Computed values

Formula & Symmetry & Case & Method & Remark & Result \\
\hline
reaction Mo(PhEt)2* → Mo(PhEt)* + PhEt* on Mo(110) precovered with 1.1 PhEt per nm² & - & 1.75 nm² cell, PhEt: ethylbenzene & harmonic transition-state theory on r2SCAN+rVV10//rev-vdW-DF2 & the same calculation in rev-vdW-DF2 missed its lab check on clean surfaces' barriers; any barrier to entering the layer is left out; only an estimate, as no saddle converged; may be too fast, as any rise to the separated fragments isn't counted & log10 of the reactive sticking probability at 300 °C, assuming no blocking by the layer 0.0 \\
yttrium monosilicide & Cmcm & Si randomly substituted for Y, 12% of Y sites, equivalent to 6.2 per 100 total lattice sites & r2SCAN on PBEsol geometries & many defects may have changed form on relaxing & N(EF) 0.46 states/(eV atom) \\